Relaxed structures from a DFT study of a C dangling bond (backed by three Si) near the interface of SiO2 on the polar faces of 4H-SiC

They can include metastable forms and reference structures, such as a clean host or a free molecule. Learned potentials proposed many of the starting structures, and made any amorphous part.

A reaction's end (C91H9O63Si120, charge +1), relaxed in r2SCAN:
283
Lattice="11.0972 0 0 -0.4268 11.089 0 -0.8096 0.6209 25.9901" pbc="T T T"
C 4.072 4.655 0.487
C 4.933 1.639 0.633
C 1.943 2.422 0.609
C 3.166 7.631 0.612
C 10.834 0.11 0.738
C 7.952 1.036 0.716
C 0.974 5.279 0.719
C 6.16 6.869 0.681
C 8.272 9.029 0.681
C 2.304 10.583 0.741
C 10.003 3.037 0.77
C 7.031 3.89 0.758
C 9.187 6.065 0.796
C 0.183 8.286 0.783
C 5.293 9.82 0.763
Si 3.688 2.939 1.224
Si 2.76 5.861 1.168
Si 6.6 2.176 1.337
Si 5.749 5.144 1.282
Si 7.854 7.324 1.336
Si 4.877 8.088 1.319
Si 1.891 8.819 1.334
Si 7.025 10.317 1.256
Si 1.406 0.619 1.378
Si 0.525 3.605 1.417
Si 8.726 4.324 1.379
Si -0.23 6.586 1.424
Si 9.973 9.488 1.363
Si 4.032 11.048 1.354
Si 9.612 1.354 1.487
C 3.619 2.905 3.135
C 2.751 5.846 3.112
C 1.463 0.684 3.231
C 6.593 2.152 3.219
C 8.735 4.356 3.246
C 5.73 5.115 3.179
C 7.877 7.32 3.216
C 4.877 8.074 3.2
C 1.904 8.809 3.215
C 9.998 9.521 3.24
C 7.03 10.312 3.173
C 4.032 11.039 3.225
C 9.596 1.385 3.316
C 0.625 3.595 3.251
C -0.218 6.57 3.272
Si 3.189 1.183 3.843
Si 5.315 3.392 3.833
Si 2.349 4.133 3.815
Si 7.438 5.599 3.847
Si 4.452 6.345 3.816
Si 1.497 7.075 3.845
Si 6.591 8.571 3.827
Si 6.17 0.429 3.852
Si 0.197 1.888 3.922
Si 8.294 2.633 3.884
Si 10.437 4.851 3.886
Si 9.58 7.804 3.88
Si 3.607 9.308 3.857
Si 0.615 10.023 3.868
Si 8.72 10.747 3.891
C 6.169 0.419 5.74
C 3.181 1.177 5.739
C 5.311 3.382 5.728
C 2.342 4.127 5.717
C 7.443 5.597 5.733
C 4.454 6.345 5.715
C 1.494 7.076 5.734
C 6.59 8.566 5.722
C 3.607 9.306 5.745
C 0.198 1.898 5.784
C 8.296 2.633 5.758
C 10.445 4.849 5.755
C 9.586 7.808 5.756
C 0.621 10.035 5.756
C 8.722 10.755 5.766
Si 1.482 0.671 6.399
Si 9.575 1.395 6.385
Si 6.584 2.139 6.373
Si 3.613 2.895 6.38
Si 0.64 3.63 6.378
Si 8.726 4.362 6.369
Si 5.73 5.114 6.356
Si 2.763 5.848 6.377
Si -0.215 6.581 6.367
Si 7.865 7.329 6.359
Si 4.885 8.069 6.366
Si 1.908 8.801 6.383
Si 10.009 9.534 6.393
Si 7.013 10.278 6.391
Si 4.036 11.028 6.383
C 0.644 3.631 8.25
C 8.732 4.361 8.239
C 5.727 5.115 8.234
C -0.213 6.585 8.238
C 7.862 7.336 8.23
C 1.479 0.674 8.282
C 9.576 1.395 8.25
C 6.581 2.131 8.251
C 3.613 2.889 8.274
C 2.759 5.845 8.27
C 4.886 8.068 8.256
C 1.906 8.801 8.269
C 10.012 9.539 8.272
C 7.014 10.283 8.277
C 4.034 11.025 8.275
Si 10.039 3.11 8.85
Si 6.992 3.862 8.836
Si 9.162 6.118 8.826
Si 7.873 0.921 8.915
Si 4.882 1.656 8.937
Si 1.91 2.405 8.923
Si 4.034 4.612 8.915
Si 1.053 5.35 8.91
Si 6.164 6.835 8.887
Si 3.188 7.57 8.914
Si 0.198 8.305 8.9
Si 8.296 9.05 8.902
Si 5.308 9.788 8.919
Si 2.332 10.527 8.913
Si -0.664 11.27 8.907
C 10.051 3.1 10.708
C 6.984 3.853 10.684
C 9.162 6.124 10.672
C 7.877 0.927 10.822
C 1.907 2.414 10.825
C 4.037 4.614 10.819
C 1.051 5.347 10.816
C 6.166 6.834 10.782
C 3.192 7.572 10.817
C 0.193 8.3 10.787
C 8.296 9.049 10.794
C 5.309 9.788 10.821
C 2.327 10.528 10.798
C -0.668 11.278 10.795
C 4.88 1.655 10.862
Si 8.732 4.359 11.107
Si 1.472 0.679 11.412
Si 5.771 5.097 11.393
Si -0.258 6.566 11.401
Si 7.881 7.303 11.393
Si 1.896 8.803 11.421
Si 10.013 9.547 11.4
Si 7.02 10.283 11.443
Si 9.586 1.43 11.456
Si 6.605 2.168 11.453
Si 3.601 2.905 11.501
Si 0.603 3.626 11.459
Si 2.764 5.848 11.457
Si 4.901 8.064 11.466
Si 4.021 11.002 11.48
C 8.738 4.343 12.83
C 1.476 0.681 13.267
C 5.814 5.084 13.272
C -0.286 6.538 13.302
C 7.9 7.275 13.288
C 1.877 8.8 13.294
C 10.016 9.563 13.268
C 7.02 10.283 13.33
C 9.584 1.457 13.431
C 6.619 2.18 13.384
C 0.564 3.63 13.411
C 2.782 5.863 13.362
C 4.918 8.058 13.408
C 4.019 10.984 13.4
C 3.582 2.924 13.461
Si 7.635 5.442 13.806
Si 8.354 2.883 13.888
Si 10.194 4.797 13.859
Si 4.553 6.302 13.929
Si 1.42 7.077 13.902
Si 9.595 7.82 13.856
Si 0.617 10.049 13.891
Si 8.728 10.782 13.935
Si 6.168 0.431 13.967
Si 3.163 1.151 13.965
Si 0.225 1.878 13.997
Si 5.347 3.416 13.967
Si 2.246 4.199 14.046
Si 6.661 8.531 13.971
Si 3.555 9.219 14.036
C 8.718 4.411 15.155
H 1.259 7.152 15.348
O 9.538 7.955 15.487
O 0.672 10.217 15.537
O 6.053 0.437 15.583
O 2.959 1.033 15.597
O 5.509 3.625 15.599
O 4.789 6.165 15.559
O 6.988 8.571 15.604
O 8.734 10.528 15.568
O 0.429 1.665 15.658
O 1.993 4.481 15.664
O 3.325 8.944 15.653
Si 8.487 9.017 16.139
Si 1.533 0.551 16.226
H 8.698 4.452 16.241
Si 5.184 4.914 16.527
Si 6.221 0.748 17.145
H 10.4 1.746 17.099
Si 2.398 5.132 17.102
O 2.439 6.748 17.1
Si 3.078 8.244 17.112
O 7.444 1.789 17.311
O 3.878 4.568 17.417
O 6.276 5.281 17.656
O 8.757 8.97 17.707
O 4.884 1.451 17.752
O 4.542 8.177 17.783
O 1.224 11.511 17.827
O 6.084 10.406 17.863
O 10.012 1.526 17.958
O 2.09 9.107 18.066
O 1.497 4.578 18.33
Si 8.602 2.158 18.376
O 8.728 3.779 18.512
Si 5.58 9.065 18.628
O 8.956 6.488 18.696
Si 8.391 7.991 18.936
Si 1.477 10.328 18.934
O 6.78 8.064 19.044
Si 4.559 2.216 19.148
O 2.994 2.596 19.284
Si 5.884 5.041 19.252
O 5.49 3.485 19.418
Si 8.703 5.082 19.476
Si 1.883 3.697 19.648
O 0.062 10.022 19.646
H 4.834 5.937 19.727
O 8.15 1.463 19.773
O 4.854 9.553 19.975
O 7.231 5.234 20.134
O 0.529 2.994 20.202
O 2.501 10.67 20.168
O 4.97 1.165 20.301
O 9.045 8.591 20.278
O 9.801 4.874 20.641
Si 4.056 10.762 20.659
Si 10.086 9.701 20.806
O 2.436 4.649 20.876
Si 8.665 1.174 21.267
Si -0.52 3.606 21.286
O 9.25 10.994 21.311
O 9.519 2.481 21.734
O 1.063 6.712 21.741
O -0.235 9.039 22.074
O 7.35 0.937 22.213
Si 1.65 5.255 22.158
O 4.513 10.658 22.217
O 0.404 4.232 22.496
Si 0.2 7.648 22.736
Si 5.618 11.515 23.046
O 9.984 6.79 23.196
O 2.525 5.519 23.504
O 5.207 1.556 23.825
O 1.135 7.918 24.045
O 8.826 4.46 24.093
O 4.094 3.699 24.214
O 9.785 2.041 24.317
O 5.096 5.984 24.295
O 3.935 8.166 24.256
O 6.687 8.238 24.265
O 2.402 10.11 24.322
O 8.703 10.375 24.313
O 6.152 10.648 24.295
O -0.003 11.23 24.318
O 2.6 1.591 24.38
Si 9.599 5.869 24.45
Si 3.687 5.187 24.58
Si 4.078 2.205 24.737
Si 2.443 8.549 24.75
Si 5.328 7.51 24.801
Si 7.31 9.669 24.815
Si 1.498 11.295 24.88
Si 9.625 11.619 24.857
Si 8.789 3.116 25.023
O 7.445 2.135 25.308
O -0.083 5.601 25.285
O 8.584 6.772 25.343
H 1.359 2.433 25.697
H 6.254 4.501 25.653
H -0.646 8.858 25.678
H 4.457 10.451 25.66
H 0.756 3.756 25.807

A reaction's end (C91H9O63Si120, charge +1), relaxed in HSE06:
283
Lattice="11.0972 0 0 -0.4268 11.089 0 -0.8096 0.6209 25.9901" pbc="T T T"
C 4.053 4.626 0.532
C 3.164 7.622 0.638
C 7.959 1.044 0.74
C 4.931 1.634 0.65
C 6.147 6.855 0.705
C 8.268 9.029 0.704
C 10.846 0.111 0.771
C 1.887 2.373 0.769
C 10.013 3.054 0.783
C 7.028 3.888 0.78
C 0.995 5.293 0.765
C 9.188 6.062 0.812
C 0.182 8.289 0.807
C 5.301 9.815 0.784
C 2.315 10.558 0.765
Si 2.784 5.863 1.218
Si 3.628 2.884 1.259
Si 5.739 5.126 1.314
Si 7.846 7.323 1.35
Si 4.877 8.088 1.345
Si 7.029 10.323 1.284
Si 1.456 0.651 1.396
Si 6.592 2.172 1.363
Si 0.603 3.551 1.406
Si 8.731 4.313 1.4
Si -0.233 6.596 1.445
Si 1.892 8.822 1.36
Si 9.975 9.499 1.387
Si 4.032 11.041 1.37
Si 9.629 1.358 1.509
C 2.752 5.841 3.138
C 6.592 2.149 3.241
C 3.619 2.893 3.172
C 5.727 5.108 3.202
C 7.876 7.314 3.228
C 4.877 8.07 3.221
C 1.905 8.804 3.238
C 7.033 10.311 3.194
C 4.034 11.034 3.244
C 1.467 0.665 3.267
C 9.602 1.388 3.335
C 0.619 3.609 3.265
C 8.735 4.354 3.263
C -0.216 6.566 3.287
C 9.998 9.519 3.261
Si 2.344 4.12 3.836
Si 4.454 6.342 3.838
Si 6.593 8.57 3.841
Si 6.17 0.426 3.87
Si 3.184 1.173 3.869
Si 0.209 1.89 3.931
Si 8.296 2.63 3.898
Si 5.31 3.383 3.855
Si 10.442 4.841 3.9
Si 7.437 5.593 3.862
Si 1.498 7.074 3.864
Si 9.579 7.803 3.892
Si 3.607 9.306 3.875
Si 0.617 10.023 3.891
Si 8.724 10.748 3.906
C 5.312 3.378 5.746
C 2.343 4.123 5.735
C 7.442 5.594 5.745
C 4.454 6.341 5.731
C 1.494 7.071 5.749
C 6.591 8.563 5.734
C 6.169 0.415 5.755
C 3.184 1.17 5.762
C 0.201 1.896 5.796
C 8.296 2.63 5.771
C 10.443 4.847 5.769
C 9.585 7.804 5.767
C 3.608 9.302 5.761
C 0.621 10.027 5.776
C 8.724 10.753 5.779
Si 1.482 0.666 6.41
Si 9.578 1.393 6.391
Si 6.585 2.135 6.384
Si 3.613 2.89 6.394
Si 0.64 3.627 6.388
Si 8.727 4.359 6.378
Si 5.73 5.109 6.367
Si 2.763 5.842 6.39
Si -0.216 6.576 6.377
Si 7.864 7.326 6.366
Si 4.885 8.066 6.377
Si 1.908 8.797 6.396
Si 10.01 9.529 6.404
Si 7.015 10.276 6.401
Si 4.037 11.024 6.397
C 8.732 4.357 8.249
C 5.726 5.112 8.243
C -0.211 6.581 8.245
C 7.862 7.333 8.235
C 1.479 0.67 8.292
C 9.577 1.391 8.257
C 6.581 2.126 8.259
C 3.614 2.885 8.286
C 0.646 3.628 8.258
C 2.76 5.841 8.28
C 4.887 8.064 8.265
C 1.908 8.797 8.279
C 10.011 9.534 8.281
C 7.014 10.28 8.286
C 4.035 11.021 8.287
Si 6.992 3.857 8.838
Si 9.163 6.115 8.827
Si 7.874 0.918 8.919
Si 4.883 1.652 8.944
Si 1.91 2.401 8.929
Si 10.041 3.105 8.852
Si 4.034 4.608 8.921
Si 1.053 5.346 8.915
Si 6.165 6.832 8.891
Si 3.189 7.566 8.92
Si 0.198 8.301 8.904
Si 8.296 9.046 8.906
Si 5.309 9.784 8.925
Si 2.332 10.523 8.919
Si -0.664 11.266 8.911
C 10.053 3.094 10.708
C 6.983 3.848 10.684
C 9.163 6.122 10.671
C 7.878 0.923 10.823
C 1.908 2.411 10.829
C 4.038 4.61 10.823
C 1.052 5.343 10.819
C 6.166 6.831 10.783
C 3.193 7.567 10.821
C 0.194 8.295 10.789
C 8.295 9.046 10.795
C 5.309 9.784 10.824
C 2.327 10.524 10.802
C -0.669 11.275 10.797
C 4.879 1.651 10.867
Si 8.733 4.355 11.092
Si 1.471 0.676 11.409
Si 5.772 5.093 11.389
Si -0.258 6.561 11.399
Si 7.882 7.299 11.388
Si 1.897 8.799 11.42
Si 10.013 9.543 11.395
Si 7.02 10.28 11.44
Si 9.587 1.426 11.454
Si 6.606 2.165 11.451
Si 3.6 2.902 11.503
Si 0.604 3.622 11.46
Si 2.764 5.843 11.457
Si 4.902 8.06 11.465
Si 4.022 10.998 11.481
C 8.739 4.338 12.814
C 1.475 0.678 13.263
C 5.818 5.082 13.267
C -0.285 6.531 13.296
C 7.901 7.269 13.281
C 1.878 8.796 13.292
C 10.016 9.558 13.262
C 7.02 10.28 13.326
C 9.582 1.453 13.426
C 6.621 2.178 13.38
C 0.564 3.627 13.411
C 2.784 5.858 13.36
C 4.919 8.055 13.403
C 4.019 10.98 13.4
C 3.582 2.923 13.461
Si 10.193 4.792 13.844
Si 7.638 5.436 13.79
Si 9.596 7.814 13.844
Si 8.356 2.881 13.872
Si 4.555 6.298 13.92
Si 1.42 7.071 13.895
Si 0.618 10.046 13.882
Si 8.729 10.776 13.925
Si 6.168 0.429 13.963
Si 3.161 1.148 13.958
Si 0.223 1.874 13.991
Si 5.349 3.415 13.958
Si 2.245 4.197 14.048
Si 6.664 8.527 13.958
Si 3.555 9.215 14.031
C 8.719 4.406 15.13
H 1.261 7.142 15.343
O 4.791 6.16 15.549
O 9.54 7.946 15.474
O 0.671 10.215 15.526
O 6.057 0.442 15.579
O 2.953 1.031 15.587
O 5.513 3.628 15.588
O 6.993 8.564 15.588
O 3.327 8.939 15.649
O 8.736 10.517 15.555
O 0.424 1.658 15.651
O 1.989 4.484 15.668
Si 8.489 9.007 16.119
Si 1.529 0.547 16.209
H 8.701 4.447 16.215
Si 5.185 4.913 16.513
Si 6.213 0.753 17.139
H 10.398 1.76 17.093
Si 2.404 5.138 17.099
O 2.442 6.752 17.092
Si 3.074 8.248 17.107
O 7.447 1.776 17.315
O 3.882 4.569 17.406
O 4.885 1.472 17.743
O 6.267 5.278 17.651
O 8.75 8.957 17.689
O 4.527 8.193 17.799
O 1.225 11.504 17.811
O 6.056 10.415 17.869
O 10.018 1.56 17.958
O 2.075 9.1 18.056
Si 8.599 2.161 18.375
O 1.53 4.611 18.362
O 8.704 3.783 18.509
Si 5.57 9.076 18.64
O 8.941 6.488 18.7
Si 8.384 7.996 18.925
Si 1.479 10.329 18.92
O 6.777 8.082 19.046
Si 4.558 2.221 19.142
Si 5.866 5.044 19.241
O 2.996 2.607 19.298
O 5.479 3.491 19.424
Si 8.677 5.084 19.468
O 0.068 10.035 19.643
Si 1.899 3.712 19.668
H 4.816 5.941 19.714
O 8.16 1.467 19.773
O 4.861 9.556 19.998
O 7.209 5.243 20.128
O 2.507 10.665 20.149
O 0.536 3.025 20.21
O 4.966 1.164 20.284
O 9.055 8.593 20.259
O 9.768 4.865 20.64
Si 4.053 10.769 20.66
Si 10.085 9.707 20.788
O 2.452 4.629 20.935
Si 8.659 1.167 21.267
Si -0.542 3.605 21.275
O 9.239 10.984 21.304
O 9.524 2.466 21.73
O 1.101 6.707 21.773
O -0.228 9.035 22.054
O 7.343 0.937 22.207
Si 1.633 5.23 22.187
O 4.497 10.69 22.221
O 0.359 4.248 22.498
Si 0.223 7.67 22.728
Si 5.612 11.529 23.054
O 10.003 6.787 23.181
O 2.356 5.445 23.66
O 5.227 1.575 23.846
O 8.828 4.445 24.102
O 1.131 7.901 24.062
O 4.082 3.701 24.219
O 9.754 2.03 24.329
O 5.013 6.001 24.302
O 3.921 8.198 24.278
O 6.676 8.225 24.312
O 2.353 10.111 24.336
O 6.149 10.635 24.281
O -0.01 11.249 24.346
O 2.621 1.579 24.379
Si 9.512 5.879 24.387
O 8.7 10.373 24.351
Si 3.65 5.159 24.651
H 0.778 5.62 24.737
Si 4.074 2.202 24.755
Si 5.296 7.516 24.831
Si 2.432 8.571 24.783
Si 7.3 9.674 24.841
Si 1.488 11.324 24.916
Si 9.623 11.622 24.9
Si 8.785 3.098 25.066
O -0.054 5.674 25.26
O 7.439 2.135 25.35
O 8.619 6.758 25.371
H 1.004 2.975 25.664
H 6.242 4.495 25.676
H -0.647 8.877 25.703
H 4.466 10.448 25.682

A reaction's end (C91H9O63Si120, charge +1), relaxed in HSE06:
283
Lattice="11.0972 0 0 -0.4268 11.089 0 -0.8096 0.6209 25.9901" pbc="T T T"
C 4.069 4.655 0.497
C 4.936 1.64 0.649
C 1.945 2.412 0.632
C 3.162 7.632 0.627
C 7.955 1.044 0.728
C 0.971 5.279 0.728
C 6.156 6.871 0.698
C 8.268 9.035 0.696
C 10.833 0.114 0.76
C 10.004 3.038 0.794
C 7.03 3.892 0.774
C 9.188 6.068 0.802
C 0.182 8.289 0.801
C 5.295 9.823 0.776
C 2.304 10.586 0.761
Si 3.689 2.939 1.24
Si 2.758 5.861 1.181
Si 5.746 5.144 1.295
Si 7.853 7.326 1.346
Si 4.874 8.091 1.332
Si 7.025 10.324 1.272
Si 1.407 0.627 1.394
Si 6.6 2.178 1.357
Si 0.522 3.611 1.44
Si 8.725 4.328 1.395
Si -0.231 6.588 1.44
Si 1.89 8.823 1.35
Si 9.971 9.491 1.379
Si 4.033 11.05 1.369
Si 9.612 1.355 1.508
C 3.62 2.906 3.147
C 2.751 5.847 3.121
C 1.464 0.685 3.246
C 6.593 2.154 3.234
C 5.729 5.116 3.189
C 7.877 7.321 3.225
C 4.876 8.076 3.21
C 1.904 8.811 3.228
C 7.03 10.314 3.185
C 4.032 11.04 3.237
C 9.596 1.386 3.333
C 0.627 3.594 3.267
C 8.735 4.358 3.259
C -0.218 6.571 3.285
C 9.997 9.523 3.253
Si 5.315 3.393 3.843
Si 2.352 4.134 3.825
Si 4.451 6.347 3.824
Si 6.59 8.573 3.833
Si 6.17 0.43 3.863
Si 3.189 1.184 3.853
Si 0.198 1.887 3.935
Si 8.294 2.635 3.895
Si 10.437 4.852 3.897
Si 7.437 5.6 3.855
Si 1.498 7.077 3.854
Si 9.579 7.805 3.888
Si 3.607 9.31 3.866
Si 0.615 10.024 3.878
Si 8.719 10.747 3.902
C 6.169 0.419 5.746
C 3.182 1.177 5.746
C 5.311 3.383 5.734
C 2.344 4.128 5.723
C 7.442 5.598 5.737
C 4.453 6.346 5.719
C 1.495 7.077 5.739
C 6.59 8.567 5.726
C 0.199 1.898 5.792
C 8.296 2.633 5.765
C 10.445 4.849 5.762
C 9.585 7.809 5.761
C 3.607 9.307 5.751
C 0.621 10.035 5.762
C 8.722 10.755 5.773
Si 1.483 0.671 6.403
Si 9.575 1.395 6.387
Si 6.584 2.139 6.376
Si 3.613 2.895 6.385
Si 0.642 3.63 6.381
Si 8.726 4.362 6.371
Si 5.729 5.114 6.357
Si 2.764 5.848 6.38
Si -0.214 6.582 6.369
Si 7.864 7.33 6.359
Si 4.885 8.07 6.368
Si 1.909 8.802 6.386
Si 10.01 9.534 6.396
Si 7.013 10.278 6.394
Si 4.036 11.029 6.387
C 9.576 1.393 8.249
C 6.58 2.129 8.25
C 0.646 3.631 8.249
C 8.732 4.361 8.239
C 5.726 5.115 8.232
C -0.211 6.584 8.236
C 7.862 7.336 8.227
C 1.48 0.673 8.283
C 3.614 2.889 8.274
C 2.76 5.845 8.269
C 4.886 8.068 8.255
C 1.907 8.801 8.268
C 10.012 9.538 8.272
C 7.013 10.283 8.277
C 4.034 11.025 8.276
Si 10.041 3.108 8.844
Si 6.991 3.861 8.829
Si 9.163 6.119 8.819
Si 7.873 0.921 8.912
Si 4.882 1.655 8.936
Si 1.911 2.404 8.921
Si 4.034 4.612 8.912
Si 1.054 5.349 8.907
Si 6.164 6.835 8.883
Si 3.189 7.569 8.911
Si 0.198 8.304 8.896
Si 8.296 9.05 8.898
Si 5.308 9.787 8.917
Si 2.333 10.526 8.911
Si -0.664 11.269 8.904
C 10.053 3.096 10.698
C 6.983 3.851 10.674
C 9.163 6.124 10.661
C 7.878 0.926 10.815
C 1.908 2.413 10.819
C 4.038 4.612 10.812
C 1.052 5.345 10.808
C 6.166 6.833 10.773
C 3.193 7.57 10.809
C 0.194 8.297 10.779
C 8.295 9.048 10.786
C 5.309 9.787 10.815
C 2.328 10.527 10.793
C -0.668 11.277 10.788
C 4.88 1.653 10.857
Si 8.732 4.357 11.084
Si 1.472 0.678 11.4
Si 9.587 1.429 11.448
Si 6.606 2.167 11.444
Si 5.772 5.096 11.381
Si 2.765 5.846 11.446
Si -0.257 6.563 11.389
Si 7.882 7.302 11.38
Si 1.897 8.802 11.411
Si 10.014 9.545 11.387
Si 7.02 10.283 11.432
Si 3.601 2.904 11.494
Si 0.604 3.624 11.45
Si 4.901 8.063 11.457
Si 4.022 11.001 11.474
C 8.739 4.34 12.804
C 1.476 0.68 13.253
C 5.818 5.083 13.256
C 2.784 5.86 13.346
C -0.285 6.533 13.285
C 7.901 7.27 13.271
C 1.878 8.797 13.281
C 10.016 9.559 13.252
C 7.02 10.282 13.317
C 9.582 1.454 13.417
C 6.621 2.18 13.37
C 3.582 2.924 13.45
C 0.563 3.627 13.397
C 4.919 8.057 13.394
C 4.019 10.982 13.392
Si 10.193 4.793 13.834
Si 7.639 5.437 13.781
Si 9.596 7.815 13.835
Si 8.356 2.883 13.863
Si 5.349 3.417 13.95
Si 4.556 6.299 13.911
Si 1.421 7.073 13.884
Si 6.665 8.528 13.95
Si 0.618 10.047 13.873
Si 8.729 10.776 13.918
Si 6.169 0.432 13.956
Si 3.161 1.149 13.952
Si 0.224 1.874 13.983
Si 2.245 4.198 14.031
Si 3.555 9.216 14.024
C 8.72 4.408 15.12
H 1.261 7.143 15.331
O 4.793 6.162 15.538
O 9.54 7.945 15.463
O 0.67 10.215 15.515
O 8.737 10.514 15.547
O 6.064 0.448 15.571
O 2.95 1.03 15.58
O 0.425 1.658 15.641
O 5.512 3.631 15.578
O 1.989 4.486 15.645
O 6.994 8.563 15.578
O 3.323 8.938 15.639
Si 8.489 9.004 16.113
Si 1.527 0.545 16.205
H 8.703 4.449 16.205
Si 5.182 4.914 16.507
Si 6.216 0.753 17.135
H 10.395 1.766 17.079
Si 2.396 5.136 17.081
O 2.437 6.75 17.076
Si 3.07 8.246 17.099
O 7.447 1.777 17.318
O 3.874 4.57 17.391
O 6.264 5.275 17.644
O 4.885 1.469 17.734
O 8.752 8.947 17.681
O 4.525 8.19 17.784
O 1.218 11.493 17.806
O 10.016 1.551 17.94
O 6.058 10.411 17.855
O 2.072 9.095 18.05
O 1.504 4.59 18.316
Si 8.605 2.161 18.373
O 8.713 3.782 18.503
Si 5.571 9.07 18.625
O 8.945 6.483 18.704
Si 8.384 7.989 18.922
Si 1.473 10.32 18.92
O 6.775 8.074 19.029
Si 4.548 2.221 19.131
Si 5.868 5.042 19.237
O 2.985 2.601 19.268
O 5.469 3.491 19.414
Si 8.686 5.077 19.475
Si 1.883 3.709 19.633
H 4.821 5.942 19.709
O 0.067 10.023 19.651
O 8.175 1.468 19.774
O 4.861 9.554 19.981
O 7.212 5.231 20.122
O 2.506 10.658 20.144
O 0.528 3.012 20.182
O 4.957 1.165 20.275
O 9.041 8.598 20.254
O 9.774 4.854 20.644
Si 4.054 10.765 20.647
Si 10.085 9.692 20.801
O 2.437 4.654 20.864
Si 8.676 1.168 21.268
Si -0.518 3.601 21.278
O 9.246 10.978 21.312
O 9.546 2.46 21.739
O 1.07 6.704 21.753
O -0.247 9.014 22.066
O 7.353 0.943 22.205
Si 1.658 5.246 22.154
O 4.511 10.681 22.206
O 0.412 4.225 22.48
Si 0.204 7.638 22.744
Si 5.621 11.523 23.04
O 9.998 6.777 23.221
O 2.532 5.494 23.503
O 5.213 1.554 23.837
O 1.142 7.92 24.046
O 8.824 4.459 24.126
O 4.113 3.699 24.238
O 9.772 2.039 24.341
O 5.089 5.991 24.311
O 3.932 8.172 24.277
O 6.684 8.241 24.294
O 2.393 10.113 24.343
O 8.706 10.377 24.343
O 6.158 10.648 24.281
O -0.002 11.246 24.344
O 2.608 1.593 24.404
Si 9.602 5.864 24.474
Si 3.688 5.183 24.59
Si 4.087 2.203 24.752
Si 5.322 7.514 24.82
Si 2.44 8.554 24.764
Si 7.306 9.676 24.83
Si 1.498 11.302 24.903
Si 9.624 11.623 24.883
Si 8.785 3.114 25.051
O 7.444 2.139 25.345
O -0.088 5.595 25.316
O 8.593 6.769 25.367
H 1.383 2.448 25.709
H 6.252 4.502 25.67
H -0.646 8.863 25.697
H 4.462 10.455 25.674
H 0.731 3.746 25.846
